DFT results

crystal  space group  system  functional  monolayer ionization potential [eV]  ΔE_vac across an isolated layer [eV]  computed E_g(monolayer) − E_g(bulk) [eV]  total magnetic moment per area of an isolated single layer [μB per nm²]  exfoliation energy [meV/Å^2]
K2Br  P63/mmc  orbitals: Br K  r2SCAN+rVV10  2.96  0.00  0.00  0  30.2
Cu₅Al₅GeO₁₂  Pm  -  r2SCAN+U+rVV10  7.80  0.00  0.06  0  23.7
NaCaSn3GeAs4  R3m  -  r2SCAN+rVV10  4.54  0.49  0.00  0  68.6
AgBi₂Te₄  R3̄m  orbitals: Ag Bi Te  r2SCAN+rVV10  5.36  0.00  0.00  0  23.1